First-principles data

Calculations on In2Ga2AlAs2Sb3 (space group Cm) with B3LYP yield a cell volume per atom of 30.0 Å3/atom. With DFT (PBEsol), we obtain for CdIn2SiO6 (space group R3) a cell volume per atom of 11.4 Å3/atom. With optB88-vdW, we obtain for Mn2IrIn (space group F-43m) (remark: not the ground state) a cell volume per atom of 16.0 Å3/atom. Calculations on scandium niobate (space group Cmc2_1) with r2SCAN meta-GGA yield a cell volume per atom of 12.7 Å3/atom. Calculations on Y2SiMoO8 (space group I-4) with r2SCAN-L yield a cell volume per atom of 11.6 Å3/atom. Calculations on Bi2S2Te (space group C2/m) with SevenNet-l3i5+D3(BJ) (machine-learned potential) yield a cell volume per atom of 28.2 Å3/atom. With DFT (PBEsol), we obtain for Zr4RhCu (space group Cmmm) a cell volume per atom of 18.7 Å3/atom. With optPBE-vdW, we obtain for ScIrNiIn (space group F-43m) a cell volume per atom of 16.6 Å3/atom. With DFT (PBEsol), we obtain for ScInAl2N4 (space group P-4m2) (at 5 GPa) a cell volume per atom of 12.2 Å3/atom. Calculations on Nb2W3Cr4 (space group P-3m1) with SevenNet-0 (machine-learned potential) yield a cell volume per atom of 14.5 Å3/atom. Calculations on Ta4CO (space group C2/m) with DFT (PBEsol) yield a cell volume per atom of 13.5 Å3/atom. Calculations on CaIn2Ge2 (space group C2/m) with HSE06 hybrid DFT yield a cell volume per atom of 25.2 Å3/atom.